DFT results

* carborundum (F-43m, No. 216), Sn_Si at the C-core Lomer edge dislocation, Burgers vector 1/2⟨110⟩, line along ⟨110⟩, glide plane (001), core structure: 5/7 ring, one defect per 12.3 Å of line: HSE06 on r2SCAN geometries (remark: the same calculation in r2SCAN missed its lab check in Si; the crystal between the cell's cores is strongly sheared) binding energy to the dislocation (positive if they attract, Fermi level 0.34 eV above the valence band) 1.96 eV, binding energy to the dislocation (positive if they attract, Fermi level 2.18 eV above the valence band) 1.96 eV
* GaAs (F-43m), O on As's site at the Ga core of the Lomer edge dislocation, Burgers vector 1/2⟨110⟩, line along ⟨110⟩, glide plane (001), core structure: 5/7 ring, one defect per 16.0 Å of line: HSE06 on r2SCAN geometries (remark: the same calculation in r2SCAN missed its lab check in Si; includes the potential of a charged line, which depends on the cell; the crystal between the cell's cores is strongly sheared) binding energy to the dislocation (positive if they attract, charge +1) 1.88 eV
* InP (F-43m), C on P's site at the P core of the 30° Shockley partial, Burgers vector 1/6⟨112⟩, line along ⟨110⟩, glide plane (111), core structure: glide set, with its core atoms paired along the line, one defect per 16.7 Å of line: dielectric-dependent r2SCAN hybrid on r2SCAN geometries (remark: the same calculation in r2SCAN missed its lab check in Si; includes the potential of a charged line, which depends on the cell) binding energy to the dislocation (positive if they attract, charge -1) 0.40 eV
* germanium (Fd-3m, No. 227), substitutional Mn on the Ge site at a perfect screw dislocation, Burgers vector 1/2⟨110⟩, line along ⟨110⟩, core structure: glide set, reconstructed with a double period, one defect per 16.1 Å of line: HSE06 on r2SCAN geometries (remark: the same calculation in r2SCAN missed its lab check in Si; an electronic state is unsure) binding energy to the dislocation (positive if they attract, Fermi level 0.17 eV above the valence band) 1.20 eV, binding energy to the dislocation (positive if they attract, Fermi level 0.42 eV above the valence band) 1.05 eV
* tantalum metal (Im-3m, No. 229), Ta on an interstitial site at the 90° (edge) 1/2⟨111⟩ dislocation, Burgers vector 1/2⟨111⟩, line along ⟨112⟩, glide plane (110), one defect per 8.0 Å of line: r2SCAN on PBEsol geometries (remark: this method missed its lab check; may not be converged with the cell's size) binding energy to the dislocation (positive if they attract) 4.05 eV